DFT results

formula & symmetry & functional & onset of direct absorption at 1 per μm [eV] & theoretical onset above band gap [eV] & onset of direct absorption at 10 per μm [eV] & direct absorption at 589 nm [per μm] & efficiency of an ideal solar cell 0.5 μm thick by direct absorption [%] \\
\hline
SrLu$_{2}$O$_{4}$ (strontium lutetium oxide) & Cmcm & r²SCAN shifted to the HSE06 gap & 5.29 & 0.59 & 5.81 & 0.00 & 0.0 \\
RbCl3 & Pnma & r²SCAN+rVV10 shifted to the HSE06 gap & 4.04 & 0.08 & 4.37 & 0.00 & 0.0 \\
PdNiY$_{2}$O$_{6}$ & C2/m & r²SCAN+U shifted to the HSE06 gap & 3.12 & 0.19 & 3.26 & 0.00 & 3.2 \\
RePa$_{3}$Cs$_{2}$O$_{12}$ & R$\bar{3}$m & r²SCAN shifted to the HSE06 gap+SOC & 3.11 & 0.07 & 3.86 & 0.00 & 3.2 \\
C14H22CoN4O12 & P-1 & r²SCAN+rVV10 shifted to the HSE06 gap & 4.04 & 0.09 & 4.09 & 0.00 & 0.0 \\
MnPbCl$_{4}$ & I4$_{1}$/amd & r²SCAN+U+rVV10 shifted to the HSE06 gap & 4.73 & 0.33 & 4.93 & 0.00 & 0.0 \\
AuRb$_{4}$H$_{3}$ & Pmmm & r²SCAN+rVV10 shifted to the HSE06 gap & 3.02 & 0.26 & 3.45 & 0.00 & 5.2 \\
H10B2N2 & Pc & r²SCAN+rVV10 shifted to the HSE06 gap & 7.81 & 0.31 & 7.99 & 0.00 & 0.0 \\
C$_{11}$H$_{14}$N$_{2}$O & C2/c & r²SCAN+rVV10 shifted to the HSE06 gap & 5.46 & 0.35 & 7.25 & 0.00 & 0.0 \\
ZrLa$_{3}$K$_{3}$O$_{8}$ & R$\bar{3}$m & r²SCAN shifted to the HSE06 gap & 5.07 & 0.06 & 5.69 & 0.00 & 0.0 \\
RbK2PaS4 & P2/m & r²SCAN+rVV10 shifted to the HSE06 gap & 3.10 & 0.36 & 3.49 & 0.00 & 3.1 \\
C$_{18}$H$_{14}$ClF$_{3}$O$_{2}$ & P2$_{1}$ & r²SCAN+rVV10 shifted to the HSE06 gap & 4.74 & 0.19 & 4.93 & 0.00 & 0.0 \\